1. Ba3SSe2 (P-3m1, no. 164), (11-20) in-plane biaxial strain of +2%, no out-of-plane cell relaxation: TASK calculated smallest valence-to-conduction band gap at the same k-point 3.697 eV
2. Ti4CN3 (Cmmm, no. 65), -1.6% [010] uniaxial strain: PBEsol D(E) averaged from about 0.2 eV below to about 0.2 eV above EF 0.357 states/eV per atom, E_strained − E_unstrained 4.536 meV/atom, uniaxial stress σ (positive in tension) -9.511 GPa